Ag2 Ba1 Ge1 S4 (I-42m), +2% biaxial strain parallel to (001); LAK; electron effective mass m*: 0.25 m0
S1 Se1 Zn2 (P3m1); DFT-PBE; electron effective mass m*: 0.13 m0
Ba1 F6 Te1 (Fdd2), uniaxial [010] strain of +1%; optB88-vdW; electron effective mass m*: 3.83 m0
Ca1 Ni1 O2 (R-3m); DFT-PBEsol; electron effective mass m*: 1.33 m0